Simulation summary

Calculations on a metal-ferroelectric-metal stack of (111)-oriented Pca2_1 Hf0.5Zr0.5O2 and Rh(111) electrodes at zero bias (6 cation planes thick, ordered alloy, fcc Rh strained to fit the film, abrupt single-domain model, polarization counted from cubic fluorite, with 1/2 N added for each outermost cation at its top interface) with r2SCAN+rVV10 (remark: not checked against measurements) yield a difference between the polarities in the two interfaces' mean electron barrier (polarized up minus down) of -0.19 eV, an energy difference between the polarities (polarized up minus down) of -0.27 J/m² and a voltage on the top electrode that makes both polarities equally stable (to first order) of 0.44 V.